DFT results

Compound; Symmetry; Functional; Result
NaTlS; P3m1, no. 156; SCAN+rVV10; atomic volume 26.0 Å³ per atom
AcSBr; P4/nmm; hybrid DFT (HSE06); "elastic constant C13 25.35 GPa; elastic constant C33 86.06 GPa; elastic constant C44 10.03 GPa; ν_VRH 0.343; aggregate compressional wave velocity VP 3.473 km/s; speed of sound (shear waves, polycrystal) 1.697 km/s"